Calculated properties

| compound | symmetry | system | method | remark | surface energy [J/m2] |
|---|---|---|---|---|---|
| hexagonal SrPdP(11-20) slab | P-6m2, No. 187 | 6.1 Å thick layer | DFT (LDA) | doubtful: it includes the strain energy of another functional's geometry | 1.27 |
| TaWMo2 | Imm2 | (010) surface, 6.7 Å film | SevenNet-l3i5 (machine-learned potential) | - | 2.66 |